DFT results

PBEsol+DMFT gives the (001) iron trialuminide surface (P42/mnm, #136) (6.3-Å-thick slab) a largest persistent d-electron local moment in the paramagnet of 0.347 μB and a max. instantaneous d moment of 1.668 μB. PBEsol+DMFT predicts that substitutional Cl on the F site in SrCrF4 (I4/mcm, #140) (1 in every 16 substituted) has a largest persistent d-electron local moment in the paramagnet of 3.927 μB and a max. instantaneous d moment of 3.960 μB. PBEsol+DMFT gives substitutional Hf on the Ca site (next to 6 As and 6 Cu) in Ca3Cu2Ni2As4 (P-3m1, #164) (1 in every 9 substituted) a largest persistent d-electron local moment in the paramagnet of 0.086 μB and a max. instantaneous d moment of 1.030 μB. PBEsol+DMFT gives manganese aluminum (Pm-3m, #221) a largest persistent d-electron local moment in the paramagnet of 2.471 μB and a max. instantaneous d moment of 2.905 μB. PBEsol+DMFT gives substitutional Ni on the Fe site in cubic perovskite BaFeO3 (1 in every 7 substituted) a largest persistent d-electron local moment in the paramagnet of 3.527 μB and a max. instantaneous d moment of 3.716 μB. PBEsol+DMFT predicts that substitutional W on the Ti site in TiCoNiGa (F-43m, #216) (1 in every 8 substituted) has a largest persistent d-electron local moment in the paramagnet of 0.494 μB and a max. instantaneous d moment of 1.588 μB. PBEsol+DMFT predicts that the (110) Co2GaGe surface (Fm-3m, #225) (4.0-Å-thick slab) has a largest persistent d-electron local moment in the paramagnet of 0.535 μB, a max. instantaneous d moment of 1.473 μB and a m*/m_band of 2.001. PBEsol+DMFT predicts that the (001) Ni5SnAs2 surface (Immm, #71) (11.1-Å-thick slab) has a largest persistent d-electron local moment in the paramagnet of 0.072 μB, a max. instantaneous d moment of 0.995 μB and a m*/m_band of 1.359. PBEsol+DMFT gives V2GaC MAX phase a largest persistent d-electron local moment in the paramagnet of 0.126 μB and a max. instantaneous d moment of 1.804 μB. PBEsol+DMFT gives the (100) surface of Cs2CuMnCl6 (I4/mmm) (10.8 Å film) a largest persistent d-electron local moment in the paramagnet of 4.813 μB and a max. instantaneous d moment of 4.832 μB. PBEsol+DMFT predicts that the (100) Ba2NiB2O6 surface (C2/m, #12) (12.3-Å-thick slab) has a largest persistent d-electron local moment in the paramagnet of 1.893 μB and a max. instantaneous d moment of 1.921 μB. PBEsol+DMFT gives a neutral missing Mn atom in ZrMnRh2 (P4/mmm, #123) (cell size N_atoms = 32) (remark: not the ground state) a largest persistent d-electron local moment in the paramagnet of 3.943 μB and a max. instantaneous d moment of 4.049 μB. PBEsol+DMFT predicts that a (0001) film of Mn2Ga2Si (about 10 Å thick (on the ordered crystal's own axes), with Al for the outermost Ga) has a largest persistent d-electron local moment in the paramagnet of 2.759 μB and a max. instantaneous d moment of 3.095 μB. PBEsol+DMFT gives substitutional O on the F site (site 1 of 3) in CaCuF5 (C2/c, #15) (5% O doping) (remark: not the ground state) a largest persistent d-electron local moment in the paramagnet of 1.798 μB and a max. instantaneous d moment of 1.845 μB. PBEsol+DMFT predicts that LiTaRuSi (F-43m, #216) has a largest persistent d-electron local moment in the paramagnet of 0.000 μB and a max. instantaneous d moment of 1.455 μB. PBEsol+DMFT gives La2Cu2O5 (Pbam, #55) a largest persistent d-electron local moment in the paramagnet of 0.777 μB and a max. instantaneous d moment of 0.920 μB. PBEsol+DMFT predicts that Nb (Cccm) has a largest persistent d-electron local moment in the paramagnet of 0.099 μB, a max. instantaneous d moment of 1.743 μB and a m*/m_band of 1.112. PBEsol+DMFT predicts that a neutral missing Ni atom (next to 8 Ni and 4 Pd) in Pd4Ni5 (I4/mmm, #139) (cell size N_atoms = 27) has a largest persistent d-electron local moment in the paramagnet of 0.613 μB and a max. instantaneous d moment of 1.054 μB. PBEsol+DMFT predicts that Fe2HfF8 (I-42m) has a largest persistent d-electron local moment in the paramagnet of 3.927 μB and a max. instantaneous d moment of 3.936 μB. PBEsol+DMFT predicts that RhIn2 (Fm-3m) has a largest persistent d-electron local moment in the paramagnet of 0.036 μB, a max. instantaneous d moment of 1.109 μB and a m*/m_band of 1.056. PBEsol+DMFT gives WNi14Ga (P4/mmm, #123) a largest persistent d-electron local moment in the paramagnet of 0.412 μB and a max. instantaneous d moment of 1.049 μB. PBEsol+DMFT predicts that substitutional Rh on the Mg site in B3 magnesium selenide (12.5% Rh doping) has a largest persistent d-electron local moment in the paramagnet of 2.380 μB and a max. instantaneous d moment of 2.479 μB. PBEsol+DMFT gives the (100) LaCoSb2 surface (P4/nmm, #129) (10.9-Å-thick slab) a largest persistent d-electron local moment in the paramagnet of 0.668 μB, a max. instantaneous d moment of 1.491 μB and a m*/m_band of 1.773. PBEsol+DMFT predicts that Sc2RuZn4 (P4/nmm, #129) has a largest persistent d-electron local moment in the paramagnet of 0.037 μB and a max. instantaneous d moment of 1.377 μB.